## hydroxylated α-cristobalite SiO2(101) (single silanols, 4.9 OH/nm²), band of the Hf-N stretch of N bonded to two C and Hf (mixed with the rock of CH3 bonded to N; symmetric N-C stretch of CH3 bonded to N; 2 modes per cell) at the reacting site after the step B-O-H* + Hf(NMe2)4 → B-O-Hf(NMe2)3* + HNMe2 (earlier: BCl3 binds at O-H and loses Cl as HCl, then H2O replaces the grafted group's Cl with OH, releasing HCl (twice)), computational cell 1.6 nm² in area
r2SCAN+rVV10 results
remark: such values missed their lab check in r2SCAN+rVV10; the product may have lower forms
ω_harm (intensity-weighted mean): 537 cm^-1
harmonic wavenumber with deuterium substituted for hydrogen: 473 cm^-1

## amorphous HfO2 with 6.7 F per nm², surface O atom (bonded to O and 3 Hf; 4.7 Å below the adsorbate-free surface's top heavy atom; one of 2 alike) beside reacted ClF3 (split into ClF2 (on Hf) and F (on Hf)), coverage 0.84 per nm²
r2SCAN ΔSCF on r2SCAN+rVV10 geometries results
remark: its lab check passed, but had no case like this; one small patch, and a learned potential made the glass; the surface is metastable, as it has a lower form; other products may be lower
initial-state term of ΔEB(O 1s) relative to the substrate line: 2.30 eV